Calculated properties

1. AlN(10-10), with one NH2 on each top Al and one H on each top N, C atom (bonded to 3 H and N; one of 8 alike) of intact adsorbed Hf(NMe2)4, coverage 1.08 per nm²: HSE06 ΔSCF on r²SCAN+rVV10 geometries (remark: its lab check passed, but had no case like this) C 1s binding energy (referenced to the vacuum level of the adsorbate-free surface, calibrated to one measured line) 289.51 eV
2. La2Hf2O7 (amorphous), reaction Hf-O + NH3 → Hf-NH2 + H-O of one molecule with one Hf-O bond, at one 1.99 Å bond picked for a low product, with the attacked Hf bonded to 5 O, and the leaving O to 2 Hf and 2 La at angles of 95°, 124° and 127° to the bond: rev-vdW-DF2 on r²SCAN+rVV10 geometries (remark: barely checked against measurements; a learned potential made the glass; other bonds change too; probably about 0.2 eV too low, to judge by coupled cluster on molecules; the search is unsure in glasses with a metal; the attacked bond doesn't fully break; a higher saddle may lie on the way) TS energy (relative to the isolated molecule and bare glass) 1.07 eV
3. IrSi (space group Pnma), P trapped at a vacancy of Ir, P next to 5 Ir, one Si atom moved from its own site to a site of Ir: PBEsol on rescaled r²SCAN geometries (remark: not checked against measurements; the lowest interstitial has a host atom off its site, which may take a high barrier to reach; in the undisturbed crystal it would dissolve less, bind to vacancies more strongly and perhaps move faster) interstitial P–vacancy binding energy without zero-point correction (positive = attractive) 1.93 eV, vacancy trap binding energy for the phosphorus interstitial (attraction positive, r2SCAN ZPVE included) 1.93 eV
4. C-type O3Y2, (N_{O}–Si_{Y}) defect complex, charge +4, C1 symmetry, local vibrational mode: the 2nd highest of 6: r2SCAN (remark: its lab check passed, but had no case like this) harmonic frequency ω 952 cm-1, wavenumber ν̃ in the harmonic approximation (Si-30 replacing Si-28 on the defect's Si site) 937 cm-1
5. wurtzite OZn (space group P63mc, #186), (S_{O}–V_{O}) defect complex, spin state with total moment 0 μB for defect charge +2 and 1 μB for defect charge +1, metastable form of the defect at charge +1: DD-r²SCAN + one-dimensional multiphonon theory with HSE06 coupling (remark: one charge is never the lowest (negative U); from an extrapolated curve; near or past the s-wave limit, so it only shows fast capture; such values missed their lab check badly, and real capture can be far faster) direct non-radiative multiphonon capture cross-section for electrons at 300 K, defect initially in charge state +2 6.4e-12 cm²
6. near-interface V_C at the polar faces of 4H-SiC under nitrided SiO2, 3.8 Å into the 4H-SiC from interface 1, the Si face, (0001), of 4H-SiC against nitrided SiO2, at a site bonded to 4 Si: HSE06 (remark: one site in one model; this method missed its lab check) effective Hubbard correlation energy U of the defect at charge +1 0.13 eV, effective Hubbard correlation energy U of the defect at charge 0 1.09 eV, effective Hubbard correlation energy U of the defect at charge -1 -0.18 eV
7. bare Au(111), ordered monolayer of the alcohol C18H38O (R-OH → RO* + ½ H2, R = octadecyl): optB88-vdW on rev-vdW-DF2 geometries (remark: not checked against measurements; without the herringbone reconstruction; a small difference, which magnifies errors) grafting energy per additional molecule between grafting densities of 3.92 and 4.58 nm⁻² (negative = favourable) -1.7 eV, grafting energy per additional molecule between grafting densities of 4.58 and 5.49 nm⁻² (negative = favourable) -1.1 eV
8. MoF5 on Si-terminated tetragonal MoSi2(112) in the presence of preadsorbed chlorine (6.5 × 10¹⁴ atoms/cm²), simulation cell of 1.24 nm² in the surface plane: rev-vdW-DF2 (remark: this method missed its lab check on clean surfaces; the surface itself rearranges; the layer rearranges into a higher form than its reference, and a lower one may exist; may include a further rebuilding of the surface) adsorption energy ΔE_ads (exothermic negative) -1.20 eV
9. α-cristobalite SiO2(101) with 4.9 single silanols per nm², band of the antisymmetric N-C stretch of CH3 bonded to N (mixed with the rock of CH3 bonded to N; the lower in wavenumber of 2 such; one mode per cell) at the reacting site after the step O-H* + SiMe2(NMe2)2 → O-SiMe(NMe2)2* + CH4, 1.6 nm² cell: r²SCAN+rVV10 (remark: such values missed their lab check in r2SCAN+rVV10; the product may have lower forms) harmonic frequency ω 1158 cm-1
10. the aqueous cleavage of the Zr-O bond of Zr(OSiH3)2(OH)-OSiH3 (a cluster model of a silicate of Zr) by OH⁻, 3 further explicit waters, etchant at 1 mol/L, hydrolysis: ωB97M-V/C-PCM//B3LYP-D4 (remark: this method missed its lab check; the vibrations don't confirm a saddle; includes the metal's uptake of water; the metal may hold too few waters; forms with a further bridge, which can be much lower, were left out) transition-state Gibbs energy with respect to the separated reactants (Zr–O scission, 25 °C) -34.5 kJ/mol
11. iridium in place of an niobium atom in amorphous NbN, mean of the per-site values: PBEsol on r²SCAN geometries (remark: not checked against measurements; a learned potential made the glass; some hops don't start from their lowest state; sites were chosen for an easy hop of the host's atom) binding energy of the solute–V_Nb pair at neighbouring sites (positive = bound) -0.26 eV
12. β-N4Si3, (Hf_{Si}–V_{N}) defect complex, N sublattice position coordinated by 3 Si atoms, mean separation 1.73 Å, total spin magnetization 1 μB (charge state +2), 0 μB (charge state +1): r2SCAN (remark: one charge is never the lowest (negative U); one vibration describes it poorly; one charge would lose its carrier to a band; such barriers missed their lab check, and real ones can be far lower) classical h⁺ capture barrier (CCD curve crossing, q_initial = +1) 0.65 eV
13. amorphous phase of In-Ga-Zn-O with 2:3:1 cation stoichiometry, O atom (bonded to 3 Ga and 1 Zn at 1.87 to 2.29 Å), quenched structure 7, no defects: HSE06 on r²SCAN geometries (remark: such values missed their lab check; a learned potential made the glass) C_Q(¹⁷O) 2.51 MHz
14. amorphous In2O3, In atom (bonded to 6 O; 3.24 Å from the defect) at two interstitial H from a split H2 (charge 0; as one H on metal and a hydroxyl; the metals nearest to either H are In at 1.7 Å, In at 2.7 Å, In at 2.8 Å, In at 2.9 Å and In at 3.2 Å): r2SCAN (remark: such values missed their lab check, which had only other elements; a learned potential made the glass; includes a lasting rearrangement of the glass) ¹¹⁵In quadrupolar coupling constant C_Q -279 MHz, electric-field-gradient (EFG) asymmetry η 0.23
15. gaseous B(NH2)3, name: triaminoborane: G0W0@ωB97X-D3(BJ)//ωB97X-D3(BJ) (remark: not checked against measurements) IE of occupied level 7, numbered from the top with degenerate levels merged 26.3 eV, IE of occupied level 8, numbered from the top with degenerate levels merged 27.5 eV
16. gas-phase reaction AlMeF2 → AlF2 + Me: a collision-limit estimate on PBE0-D3(BJ) (remark: not checked against measurements) upper bound on log10(k∞/s⁻¹) at 200 °C -20.3, upper bound on log10(k∞/s⁻¹) at 300 °C -13.7, upper bound on log10(k∞/s⁻¹) at 400 °C -9.0